Compound, Space group, System, Theory, Result
tetragonal AgTi12Zn3, "P4/mmm, No. 123", -, BEEF-vdW, electronic density of states near the Fermi level (within about 0.4 eV) 1.363 states/eV per atom
trigonal Al5InN5P, "P3m1, No. 156", -, HSE, electronic density of states near the Fermi level (within about 0.4 eV) 0.037 states/eV per atom
monoclinic Ag4Cu3Pt, "C2/m, No. 12", -, vdW-DF2, electronic density of states near the Fermi level (within about 0.4 eV) 0.263 states/eV per atom
Ru3CoNi2Al6, I4/mmm, "neutral Ru-on-Al antisite (8-fold site), 24-atom cell", GGA-PBEsol, electronic density of states near the Fermi level (within about 0.4 eV) 0.512 states/eV per atom; spin polarization near the Fermi level -2.94 %; net spin magnetic moment per cell 0.999 μB; largest local magnetic moment (spin contribution) 0.547 μB